Simulation summary

* In7Zn2 in P-31m, No. 162: vdW-DF-C09 mean atomic volume 23.9 Å³/atom
* In2Te in R-3m, No. 166: r2SCAN+SOC mean atomic volume 31.2 Å³/atom
* Si7C in Pmm2, No. 25: WC mean atomic volume 17.2 Å³/atom
* Ag2ZnVTe4 in I-4: HSE06 hybrid DFT formation enthalpy -0.32 eV atom⁻¹